DFT results

scission of the Si-N bond of SiF$_{3}$-NHSi(NH$_{2}$)$_{3}$ (a Si3N4 model cluster) by HF$_{2}$⁻ in aqueous solution, 3 further explicit waters, etchant at 1 mol/L, associative path by PBE0-D3(BJ)/SMD//B3LYP-D4 (remark: this method missed its lab check) → Gibbs energy change ΔG for forming the prereaction complex from the separated reactants at 25 °C 18.6 kJ/mol, G$_{rel}$ of the 1st TS (forming Si–F bond, 25 °C, zero at separated reactants) 36.1 kJ/mol, ΔG for forming the first intermediate, an adduct, from the separate reactants at 25 °C -40.0 kJ/mol, G(TS2) − ΣG(isolated reactants) for the Si–F bond-forming step at 25 °C -1.8 kJ/mol, ΔG of the second intermediate vs. separated reactants (adduct, 25 °C) -36.5 kJ/mol, TS3 free energy referenced to the free reactants (H transfer, 25 °C) -19.1 kJ/mol
the aqueous cleavage of the Si-C bond of Si(OH)3-CH2F (a cluster model of a low-k film, as made or after a plasma) by water, 3 further explicit waters, in pure water, associative path by ωB97M-V/SMD//B3LYP-D4 (remark: this method missed its lab check) → Gibbs energy change ΔG for forming the prereaction complex from the separated reactants at 25 °C 10.4 kJ/mol, Gibbs free energy of the intermediate (adduct) relative to the separated reactants at 25 °C 86.1 kJ/mol, Gibbs free energy of TS2 (Si–C bond cleavage with 2 H transfers) relative to the separated reactants at 25 °C 177.4 kJ/mol, G$_{rel}$ of the product complex (25 °C, reference: infinitely separated reactants) -96.1 kJ/mol